Simulation summary

* Ge₂N₈Si₃Sn in No. 6: GGA-PBE length of lattice vector a 7.926 Å, b-axis lattice constant 3.068 Å, length of lattice vector c 8.069 Å
* C15 TaCo2 in Fd-3m, Zn substituting for Co, 1 in 16: GGA-PBE length of lattice vector a 6.741 Å, doped-site bond distance d_avg, averaged over the 6 nearest neighbours 2.408 Å, volume change per atom 0.936 %
* ordered W₀.₅Mo₀.₅S₂ in No. 187, tungsten-site niobium, site fraction 1/4: r²SCAN+D3(BJ) length of lattice vector a 3.197 Å, length of lattice vector c 12.19 Å, doped-site bond distance d_avg, averaged over the 6 nearest neighbours 2.436 Å, volume change per atom 0.377 %
* HfO₅W in No. 6, oxygen-site nitrogen (site 3 of 5), doped with 20% nitrogen, biaxially strained by +2% in the ordered crystal's own (100) plane: GGA-PBE length of lattice vector a 3.943 Å, b-axis lattice constant 3.902 Å, length of lattice vector c 6.796 Å, doped-site bond distance d_avg, averaged over the 2 nearest neighbours 2.009 Å, volume change per atom 0.926 %
* ReSTe in I-4m2: GGA-PBE length of lattice vector a 7.199 Å, length of lattice vector c 10.18 Å
* Ge₂Sc₂Te₅ in No. 164, tellurium-site iodine (next to 3 Sc), site fraction 1/20: rev-vdW-DF2 length of lattice vector a 4.159 Å, length of lattice vector c 17.14 Å, doped-site bond distance d_avg, averaged over the 3 nearest neighbours 2.964 Å, volume change per atom -0.003 %
* ordered RbCl₀.₅I₀.₅ in No. 123, chlorine-site sulfur, site fraction 1/8: GGA-PBEsol length of lattice vector a 4.149 Å, length of lattice vector c 8.184 Å, doped-site bond distance d_avg, averaged over the 8 nearest neighbours 3.502 Å, volume change per atom 0.115 %
* AlB2-type B₂Hf: r²SCAN length of lattice vector a 3.134 Å, length of lattice vector c 3.476 Å, D_calc 11.24 g/cm^3, mean nearest-neighbour distance 2.043 Å, minimum atomic pair distance r_min 1.810 Å [experimental value: a = 3.14, c = 3.47 Å (C32), density 11.2 g/cm³ (AlB2 type, X-ray density)]